Ba₂ScBiO₂Te₃ [Cm, #8]
functional: GGA-PBEsol
electron effective mass: 0.67 m₀

Ba2Hf3O8 [C2/m]
functional: OFR2
electron effective mass: 0.69 m₀

Ca₅As₄P₄ [C2/m, #12]
functional: r²SCAN
electron effective mass: 0.47 m₀

MgAg₂SiS₄ [Fmm2, #42]
functional: GGA-PBEsol
electron effective mass: 0.22 m₀